Formula & Space group & System & Method & Substitution energy [eV] \\
\hline
molybdenum (Mo) & - & substitutional palladium impurity (Pd_Mo), 1/32 substitution & PET-MAD-S 1.6 (machine-learned potential) & 0.6 \\
Cu3Sn2Bi & P63/mmc, no. 194 & antimony-on-tin substitution (Sb_Sn), 1/12 substitution & PET-MAD-S 1.6 (machine-learned potential) & 0.0 \\